crystal & symmetry & system & method & remark & result \\
\hline
zinc-blende boron nitride & - & Mo-for-B substitution, charge +1, 2 unpaired electrons & r2SCAN + T-matrix & not checked against measurements; the defect's scattering is probably a little low; a charged defect's resonance can depend on the cell's size; leaves out scattering by the defect's spin or reorientation & lowest resonance frequency in phonon scattering from the phase shifts, including broad resonances 4.7 THz \\
(101)-oriented alpha-cristobalite SiO₂ with a silanol number of 4.9 OH/nm2 (all single silanols) & - & reaction O-H* + Ti(NEtMe)4 → O-Ti(NEtMe)3* + HNEtMe (first ligand exchange), 1.63 nm² cell & rev-vdW-DF2//r2SCAN+rVV10 & r2SCAN+rVV10 missed its lab check on barriers; a higher saddle may lie on the way; the saddle covers only a later part of the step & Ea from the initial state of the path 0.27 eV; ETS relative to the separated reactants -1.12 eV; overall activation energy (maximum energy increase from any state to any later state, including desorption) 0.35 eV \\
gaseous TeO2(OH) & - & name: hydroxodioxotellurium & G0W0@ωB97X-D3(BJ)//ωB97X-D3(BJ) & not checked against measurements & binding energy of the occupied level numbered 13 from the HOMO, degenerate sets counted once 20.6 eV; binding energy of the occupied level numbered 14 from the HOMO, degenerate sets counted once 28.5 eV; binding energy of the occupied level numbered 15 from the HOMO, degenerate sets counted once 29.1 eV; binding energy of the occupied level numbered 16 from the HOMO, degenerate sets counted once 29.8 eV; binding energy of the occupied level numbered 17 from the HOMO, degenerate sets counted once 31.3 eV; binding energy of the occupied level numbered 18 from the HOMO, degenerate sets counted once 32.3 eV \\
cobalt incorporated on the aluminum sublattice at the Σ5 (210) symmetric tilt grain boundary about [001] in CsCl-type RuAl & - & 0.84 solute atoms per nm² & PBEsol & the functionals differ on the solute's moment & moment on the Co solute atom 1.26 Bohr magnetons \\
H₃O⁺-promoted acid hydrolysis of the Si-Cl bond of the halogen-etched Si model cluster Si(SiH₃)₃-Cl in water & - & 2 further explicit waters, etchant at 1 mol/L, associative path & DLPNO-CCSD(T)/CBS//B3LYP-D4 plus ωB97M-V/SMD solvation & this method missed its lab check; probably too high, as the hydronium must stay beside the bond & relative Gibbs energy of the pre-reactive complex (25 °C, separated reactants as zero) 36.5 kJ/mol; Gibbs free energy of the intermediate (adduct) relative to the separated reactants at 25 °C 81.6 kJ/mol; Gibbs free energy of the product complex relative to the separated reactants at 25 °C 78.1 kJ/mol \\
uncovered InAs(110) surface & - & reaction H2S → SH* + H* (dissociative adsorption), 1.57 nm² cell & ωB97M-V//r2SCAN+rVV10 & not checked against measurements & adsorption energy prior to reaction, negative for binding -0.73 eV; reaction energy with the separated reactants as the zero of energy, to the product 0.17 eV; energy change from the separated reactants to the product, at the best site located -0.86 eV \\
O/Pd(111) with 3.8 O atoms nm⁻² adsorbed on the originally clean surface & - & 0.79 nm² cell & rev-vdW-DF2//r2SCAN+rVV10 & its electronic state is in doubt; r2SCAN+rVV10 missed its lab check on level shifts; r2SCAN+rVV10's magnetism here may be an artefact & vacuum level relative to the Fermi level 5.95 eV; work function shift with respect to the unmodified surface 0.45 eV \\
Mn-for-Ni substitution at the CSL interface of NiAl(110) and 3C-SiC(111) (Si-terminated) & - & one solute atom per 1.16 nm², matched at 10:14 surface cells, rotated by 10.9°, SiC strained by 1.4% and -0.6% & RPBE & the same calculation in r2SCAN missed its lab check; an idealized interface, with no sites tried inside the SiC; includes a transfer of charge that parted faces wouldn't have & Rice-Wang ΔW_sep per solute, solute retained on the cleaved SiC surface (< 0 embrittling) 0.72 eV \\
α-gallium nitride & - & B-for-N substitution, charge -1, 1 unpaired electron, no free-carrier scattering, 1e20 defects/cm³ & PBEsol (partly with r2SCAN force constants) + T-matrix and Boltzmann transport & the same calculation in r2SCAN missed its lab check on dopants that give free carriers; the defect's scattering is probably a little low; leaves out scattering by the defect's spin or reorientation; the change in the bonds probably reaches beyond the atoms calculated; from a small supercell, whose images affect the defect strongly & lattice thermal conductivity perpendicular to the c axis at 300 K 96.9 W/(m·K); lattice thermal conductivity along the c axis at 300 K 98.5 W/(m·K) \\
amorphous mixed oxide of indium, gallium and zinc in the atomic proportions 1:2:1 & - & O atom (bonded to 2 In, 1 Ga and 1 Zn; to 2 In and 1 Ga without the defect; 3.93 Å from the defect) at an O vacancy with two H 2.2 and 4.7 Å away (charge +2; as one H on metal and a hydroxyl; the missing O was bonded to 2 In, 1 Ga and 1 Zn; the metals nearest to the vacant site are Zn at 2.0 Å, Ga at 2.1 Å, In at 2.5 Å, In at 2.9 Å and Ga at 3.2 Å) & LAK on r2SCAN geometries & such values missed their lab check; a learned potential made the glass & nuclear quadrupole coupling constant C_Q of ¹⁷O 3.46 MHz \\
adsorbate-free Co(0001) surface & - & ordered monolayer of the carboxylic acid C13H23F3O2 (R-COOH → RCOO* + ½ H2, R = 12,12,12-trifluorododecyl), 3.17 molecules per nm², 1 per cell & optB88-vdW on rev-vdW-DF2 geometries & not checked against measurements; uncertain by about 0.2 μB & ΔM_spin of the FM slab upon adsorption -0.1 μB per molecule \\
amorphous In-Ga-Zn oxide (In:Ga:Zn = 2:1:2) & - & O atom (of a hydroxyl; neighbours Zn at 1.98 Å (which has 4 O), In at 2.31 Å (5 O), In at 2.49 Å (5 O); H at 0.978 Å; 0.98 Å from the defect) at interstitial H (charge -1; as a hydroxyl; nearest metals Zn at 2.4 Å, In at 2.5 Å, Zn at 2.7 Å, In at 2.9 Å and In at 3.0 Å) & r2SCAN & not checked against measurements; a learned potential made the glass; it may ionize in a larger cell; metals trap two of the electrons, and in HSE06 such forms are almost never as stable as charge +1; without the cell's charged background, about 0.2 eV higher per unit of positive charge; with the core hole its sign may differ & initial-state O 1s binding energy relative to the average for oxygen in the defect-free film 0.56 eV; initial-state ΔBE(O 1s) vs. the same atom without the defect 0.28 eV \\
amorphous HfO2 on amorphous In3GaZn2O8 & - & O atom (bonded to 1 H at 0.96 Å, 1 Zn at 2.07 Å and 2 Hf at 2.28 to 2.53 Å; bonded to the added H; 0.3 Å into the amorphous In3GaZn2O8 from the interface) at N on O's site with added H (charge +6; 1.2 Å into the amorphous In3GaZn2O8 from the interface) in a stack & HSE06 ΔSCF & atoms' shifts narrowly missed their lab check; one small model of the interface; includes a wider rearrangement of the stack; atoms move off their sites & ΔBE(O 1s) vs. the interior mean of defect-free amorphous In₃GaZn₂O₈ 2.47 eV \\
4H-SiC (P63mc) with S on 2.78% of the C sites (1.3×10²¹ cm⁻³) & - & periodic array of neutral dopants, site beside 4 Si (hexagonal), at the undoped r2SCAN lattice, site symmetry m, no spin-orbit coupling & LAK on r2SCAN geometries & not checked against measurements; another form is close in energy, and other methods may prefer it & doping-induced valence band edge shift (aligned at the host cores) -0.062 eV; remaining spectral weight at the top of the valence band 97 %; S contribution to the valence band maximum 2.9 % \\
dissociation of adsorbed SiH₄ into SiH₃* and H* on Rh(111) bearing 1.3 hexafluoroacetylacetonate per nm² & - & 1.57 nm² cell, hfac: hexafluoroacetylacetonate & optB88-vdW//rev-vdW-DF2 & the same calculation in rev-vdW-DF2 missed its lab check on clean surfaces' barriers; an adsorbed state may be short-lived; only a state on top of the layer, and a chemisorbed one may have been missed; it may split as it lands; no saddle, as the path falls straight to the products; further bonds break past the saddle & ΔE_max of the proposed path vs. adsorbed reactant 0.01 eV \\
glassy SnO₂ & - & one H2 molecule & r2SCAN on r2SCAN+rVV10 geometries & not checked against measurements; a learned potential made the glass; for the intact gas, which may also react with the glass & solution energy at the most stable site (relative to the free gas, negative if bound, median of 5 cells) 0.33 eV \\
zb-Al₀.₆₇Sc₀.₃₃N:Zn,Ti with Zn on 2.08% and Ti on 2.08% of cation sites & - & stress-free, one quasi-random Al30Sc16TiZnN48 cell & r2SCAN & not checked against measurements & relative energy (wurtzite phase = 0) 107.2 meV per formula unit \\
wurtzite aluminum nitride & - & Pd-for-Al substitution, charge 0, spin 3/2, about C3v symmetry, nucleus: Pd with 4 N at 2.08 to 2.10 Å, part of the defect and with the most spin & PBEsol on HSE06 geometries & transition-metal guests' couplings missed their lab check; the orbital term is left out, and may be large & Pd-105 anisotropic hf coupling b (A_parallel = a_iso + 2b) 1.29 MHz \\
ZB gallium arsenide & - & O-for-As substitution neighboring a Ga monovacancy, net spin 1 μB at charge -1 and 0 μB at charge -2 & r2SCAN & from an extrapolated curve; such barriers missed their lab check, and real ones can be far lower & classical h⁺ capture barrier (CCD curve crossing, q_initial = -2) 0.28 eV \\
hydroxylated α-Al₂O₃(0001) surface with 15.3 bridging OH groups per nm² & - & ordered monolayer of the aminosilane C16H34F3NSi (O-H* + R-SiMe2(NMe2) → O-SiMe2R* + HNMe2, R = 12,12,12-trifluorododecyl) & rev-vdW-DF2 & not checked against measurements; a small difference, which magnifies errors & ΔE per added molecule (2.04 → 2.56 molecules/nm², ΔE < 0 favorable) -1.2 eV; ΔE per added molecule (2.56 → 3.41 molecules/nm², ΔE < 0 favorable) 2.5 eV \\
initially bare amorphous HfO2, then modified (O replaced by 2 F: 2.5 per nm²) & - & recoil ejection of HfF from the surface, kick along the outward normal to the group HfF as a whole, which has 2 Hf-O and 2 Hf-F bonds to the surface and whose Hf lies 1.83 Å below the highest atom, 1.19 nm² cell at 0 K, one trajectory after a recoil of 17.18 eV, the departing fragment being the kicked atoms with any ligands that hung on them, less any that have broken away & r2SCAN molecular dynamics & a learned potential made the glass & sum of the atomic-sphere magnetic moments of the departing fragment at 144.86 fs 0.00 Bohr magnetons; sum of the atomic-sphere magnetic moments of the departing fragment at 177.14 fs 0.00 Bohr magnetons \\
amorphous GeSe & - & reaction Ge-Se + CH3OH → Ge-OCH3 + H-Se of one molecule with one Ge-Se bond, at one 2.58 Å bond picked as typical, with the attacked Ge bonded to 2 Se and 1 Ge, and the leaving Se to 3 Ge at angles of 92° and 93° to the bond & r2SCAN on r2SCAN+rVV10 geometries & barely checked against measurements; a learned potential made the glass; other bonds change too; probably about 0.2 eV too low, to judge by coupled cluster on molecules & ETS − E(lowest state of the molecule beside the bond) 1.95 eV \\
the reaction Al(N(CH3)2)(hfac)* → Al(N(CH3)2)* + hfac* on Al/Cu-terminated θ-CuAl2(101) & - & hfac: hexafluoroacetylacetonate & harmonic transition-state theory on r2SCAN+rVV10//rev-vdW-DF2 & the same calculation in rev-vdW-DF2 missed its lab check on barriers; the surface itself rearranges; a much lower path may exist; DFT didn't follow the whole path & log10 of the forward rate constant in s⁻¹ at 200 °C -4.8; log10 of the forward rate constant in s⁻¹ at 300 °C -1.4; log10 of the forward rate constant in s⁻¹ at 400 °C 1.0; log10 kb (s⁻¹ per site, unit coverages) at 300 °C 7.6 \\
dissociation of adsorbed Ni(CO)₂ into adsorbed Ni(CO) and CO on Si-terminated NiSi₂(111) with 15.6 preadsorbed Ni atoms per nm² & - & 1.15 nm² cell & rev-vdW-DF2 & this method missed its lab check on clean surfaces' barriers & activation energy (Ea) relative to the adsorbed reactant state 0.65 eV; activation barrier for the back reaction starting from separately adsorbed products 0.45 eV; ETS(covered) − ETS(clean), both relative to the gas phase -0.67 eV \\
zinc-blende silicon carbide & - & Sn-for-C substitution, neutral & r2SCAN + T-matrix & not checked against measurements & lowest resonance frequency in phonon scattering from the phase shifts, including broad resonances 4.0 THz \\
a free-standing (011) film of 8 cation layers cut from polar orthorhombic (Pca21) Hf0.5Zr0.5O2 & - & polar axis c, Hf and Zr in alternate planes, with 1 NH3 taken up on each face per 37 Å² cell & r2SCAN+rVV10 & not checked against measurements; includes the effect of the field from its faces' net charge; the bare film is only metastable; it may have no barrier to the lower form; only metastable & reaction energy per NH₃ taken up by the bare film (negative if exothermic) -1.416 eV \\
the reaction Si3H8* → SiH3SiH2* + SiH3* on Si-terminated tetragonal MoSi2(112) precovered with 6.5 Br per nm² & - & 1.24 nm² cell & optB88-vdW//rev-vdW-DF2 & the same calculation in rev-vdW-DF2 missed its lab check on clean surfaces' barriers; the surface itself rearranges; the layer has a lower arrangement that the search missed; the barrier may be too high, as the path starts above the reactants' lowest state; the layer rearranges into a higher form than its reference, and a lower one may exist & activation energy (Ea) relative to the adsorbed reactant state 1.94 eV \\
polar orthorhombic (Pca21) Hf0.5Zr0.5O2 with Ba on 6.25% of the cation sites and compensating vacancies on 3.12% of the O sites & - & (001) film at 0% biaxial strain, one quasi-random Hf15Zr15Ba2O62 cell, uniform polarization reversal with oxygen crossing the cation planes, through Pbcm & r2SCAN+rVV10 & this method missed its lab check; real films switch at far lower fields & intrinsic coercive field for forward switching, from the steepest slope of the energy path 16.5 MV/cm; intrinsic coercive field from max. dE/dP along the path, backward switching 16.8 MV/cm \\
amorphous mixed oxide of indium, gallium and zinc in the atomic proportions 3:2:1 & - & O atom (bonded to 2 In and 2 Ga; 2.72 Å from the defect) at an O vacancy holding two H (charge 0; as two H on metals; the missing O was bonded to 2 In, 1 Ga and 1 Zn; nearest metals Zn at 1.7 Å, Ga at 2.0 Å, In at 2.8 Å, In at 2.8 Å and In at 3.2 Å) & LAK on r2SCAN geometries & such values missed their lab check; a learned potential made the glass; includes a lasting rearrangement of the glass & nuclear quadrupole coupling constant C_Q of ¹⁷O -2.21 MHz \\
hydroxylated anatase TiO₂(001) surface (4.7 terminal OH/nm²) & - & C atom (in C2H4O; bonded to 3 H and C) of reacted MeCHO (turned into C2H5O2 (with OH from the slab, on Ti)), coverage 0.78 per nm² & HSE06 ΔSCF on r2SCAN+rVV10 geometries & not checked against measurements; the real surface's full reconstruction is left out; other products may be lower & core-level C 1s binding-energy shift (relative to C bonded to 3 H and C in gaseous MeCHO) -1.35 eV \\
cubic yttrium oxide & - & Hf-for-Y substitution neighboring a N-for-O substitution, charge 0, on the Y site with 6 O at 2.25 to 2.33 Å, atom: Hf with 1 N at 2.03 Å and 5 O at 2.12 to 2.24 Å, part of the defect & r2SCAN ΔSCF & such values missed their lab check, which had only other elements; the frozen core may make Hf's shifts 10 to 20% too large & Hf 4f core-level binding energy shift relative to substitutional Hf on the Y site in charge state +1 -0.96 eV; initial-state contribution to the Hf 4f core-level shift relative to substitutional Hf on the Y site in charge state +1 -0.79 eV; final-state contribution to the Hf 4f core-level shift relative to Hf on the Y site in charge state +1 -0.17 eV \\
ordered PbZr₀.₅Ti₀.₅O₃ & R3m, no. 160 & Nb-for-Pb substitution, on the 3a site with 9 O neighbours at a mean 2.77 Å, in the growth that favours it most, with chemical potentials relative to the elements of -4.46 eV for Nb and 0 eV for Pb & r2SCAN with HSE06 band edges & a lower state may be missing; not checked against measurements & formation energy at the VBM for charge state +3 -3.61 eV; formation energy at the VBM for charge state +2 -1.11 eV; formation energy at the VBM for charge state +1 1.86 eV; formation energy at the VBM for charge state 0 5.09 eV; energy of defect formation with the Fermi level at the gap centre 2.21 eV \\